Simulation summary

At the r2SCAN level, a neutral Si vacancy (9-fold site) in Ti3Ni4Si4 (C2/m) (33-atom cell, from the pure elements) shows a ΔE_f of 3.52 eV.

According to r2SCAN+D3(BJ), neutral Mg on the Zn site (MgZn) (site 1 of 2) in MgCd4Zn2Te7 (Imm2) (28-atom host supercell, chemical potentials taken from the elemental phases) (remark: doubtful: it includes the strain energy of another functional's geometry) has a ΔE_f of -1.10 eV.

At the PBEsol level, neutral Ba on the Ta site (BaTa) in Ba3ScTa2O9 (P-3m1) (30-atom host supercell, chemical potentials taken from the elemental phases) shows a ΔE_f of 5.36 eV.

According to optB88-vdW, a neutral Hf vacancy (VHf) (14-fold site) in Hf2Pd2Cu2InGa (P-4m2) (32-atom host supercell, chemical potentials taken from the elemental phases) (remark: doubtful: it includes the strain energy of another functional's geometry) has a ΔE_f of 1.44 eV.

At the r2SCAN+rVV10 level, a neutral H interstitial (H_i) in CsLaPbF6 (P3) (27-atom host supercell, chemical potentials taken from the elemental phases) shows a ΔE_f of 2.32 eV.

According to r2SCAN, a neutral Nb vacancy (VNb) in La3NbO7 (Cmcm) (44-atom host supercell, chemical potentials taken from the elemental phases) has a ΔE_f of 17.54 eV.

According to PBEsol, neutral interstitial Ga (Ga_i) in InGa5P4As2 (C222) (24-atom host supercell, chemical potentials taken from the elemental phases) has a ΔE_f of 3.05 eV.

At the r2SCAN level, neutral Li on the Na site (LiNa) in Na2LiRhH6 (P-3m1) (60-atom host supercell, chemical potentials taken from the elemental phases) shows a ΔE_f of 0.01 eV.

At the r2SCAN+D3(BJ)-ATM level, a neutral N vacancy (VN) (site 8 of 8) in YSc6InN8 (R3m) (48-atom host supercell, chemical potentials taken from the elemental phases) (remark: doubtful: it includes the strain energy of another functional's geometry) shows a ΔE_f of 3.83 eV.

At the r2SCAN level, neutral interstitial O (O_i) in MgLa2FeO6 (R-3) (40-atom host supercell, chemical potentials taken from the elemental phases) (remark: doubtful) shows a ΔE_f of 1.46 eV.

According to PBEsol, neutral Zn on the La site (ZnLa) (3-fold site) in La2IrAgZn (P-1) (30-atom host supercell, chemical potentials taken from the elemental phases) has a ΔE_f of 1.33 eV.

At the LDA level, neutral Ti on the Zr site (TiZr) (site 1 of 2) in MgZrTiO5 (Cm) (48-atom host supercell, chemical potentials taken from the elemental phases) (remark: doubtful: it includes the strain energy of another functional's geometry) shows a ΔE_f of 0.97 eV.

According to PET-MAD-S 1.6 (machine-learned potential), a neutral Zn vacancy in Ca4ZnAl (P4/mmm) (24-atom cell, from the pure elements) has a ΔE_f of 0.89 eV.

According to HSE06, neutral Pt on the P site (PtP) in BaPtP2 (P2/m) (32-atom host supercell, chemical potentials taken from the elemental phases) (remark: doubtful: it includes the strain energy of another functional's geometry) has a ΔE_f of 1.13 eV.

According to r2SCAN+SOC, a neutral Sn vacancy (VSn) in La3IrNi2Sn3 (P31m) (27-atom host supercell, chemical potentials taken from the elemental phases) (remark: doubtful: it includes the strain energy of another functional's geometry) has a ΔE_f of 2.68 eV.

At the HSE06 level, a neutral Se vacancy in Y8GeSe3S3 (R-3m) (30-atom cell, from the pure elements) (remark: doubtful: it includes the strain energy of another functional's geometry) shows a ΔE_f of 4.30 eV.

According to vdW-DF-cx, a neutral Li interstitial (Li_i) in KLaTi2O6 (P4/mmm) (40-atom host supercell, chemical potentials taken from the elemental phases) (remark: doubtful: it includes the strain energy of another functional's geometry) has a ΔE_f of 0.78 eV.

At the LDA level, a neutral Ir vacancy (VIr) (site 3 of 3) in Ti4Ir3 (P-1) (in the titanium-rich limit, using a cell of 28 atoms) (remark: doubtful: it includes the strain energy of another functional's geometry) shows a ΔE_f of 0.92 eV.

At the r2SCAN level, a neutral Zn interstitial in Cd2Zn4S3Se3 (P3m1) (48-atom cell, from the pure elements) (remark: doubtful) shows a ΔE_f of 2.40 eV.

At the PET-OMat-S (machine-learned potential) level, a neutral Se vacancy (VSe) (3-fold site) in NaAlSe2 (C2/m) (32-atom host supercell, chemical potentials taken from the elemental phases) shows a ΔE_f of 3.20 eV.

At the OFR2 level, a neutral Pt vacancy (VPt) (site 2 of 4) in Ca2ScPt7P3 (I-4m2) (26-atom host supercell, chemical potentials taken from the elemental phases) (remark: doubtful: it includes the strain energy of another functional's geometry) shows a ΔE_f of 1.70 eV.

According to SOGGA, a neutral Ba vacancy (VBa) (6-fold site) in Ba4MgAg2 (P6_3/mmc) (42-atom host supercell, chemical potentials taken from the elemental phases) (remark: doubtful: it includes the strain energy of another functional's geometry) has a ΔE_f of 0.71 eV.

According to PBEsol+D3, a neutral S vacancy (site 3 of 3) in Zn6S5Se (C222) (24-atom cell, from the pure elements) (remark: doubtful: it includes the strain energy of another functional's geometry) has a ΔE_f of 4.94 eV.

At the SevenNet-l3i5 (machine-learned potential) level, neutral interstitial Si (Si_i) in Mg3Y3PtSi2 (P-62m) (27-atom host supercell, chemical potentials taken from the elemental phases) shows a ΔE_f of 1.46 eV.

At the HSE06 level, neutral interstitial Ga (Ga_i) in MgZn6Ga2 (Immm) (27-atom host supercell, chemical potentials taken from the elemental phases) (remark: doubtful: it includes the strain energy of another functional's geometry) shows a ΔE_f of 0.85 eV.

At the HSE06 level, a neutral Si interstitial in Zr3Ge2SiN8 (Imm2) (28-atom cell, from the pure elements) (remark: doubtful: it includes the strain energy of another functional's geometry) shows a ΔE_f of -1.08 eV.

At the PET-OMAD-S (machine-learned potential) level, a neutral Mg-on-Au antisite in CaMg4Au2 (P42/mnm) (28-atom cell, from the pure elements) shows a ΔE_f of 1.91 eV.

At the r2SCAN+D3(BJ) level, a neutral Zr vacancy (VZr) (site 2 of 2) in ZrO2 (C2/m) (in the oxygen-rich limit, using a cell of 36 atoms) shows a ΔE_f of 6.70 eV.

According to optB88-vdW, a neutral Se vacancy (VSe) (site 2 of 3) in In4Se3S (P-3m1) (48-atom host supercell, chemical potentials taken from the elemental phases) (remark: doubtful: it includes the strain energy of another functional's geometry) has a ΔE_f of 1.93 eV.

At the SevenNet-l3i5 (machine-learned potential) level, a neutral O vacancy (VO) (site 2 of 2) in CaTi4O8 (R-3m) (26-atom host supercell, chemical potentials taken from the elemental phases) shows a ΔE_f of 5.64 eV.

At the PBEsol level, a neutral Zn interstitial in Sc2Au2Zn3 (C2/m) (28-atom cell, from the pure elements) shows a ΔE_f of 0.52 eV.

At the r2SCAN level, a neutral C interstitial (C_i) in Y8Ge5Te (I-4) (28-atom host supercell, chemical potentials taken from the elemental phases) shows a ΔE_f of 0.73 eV.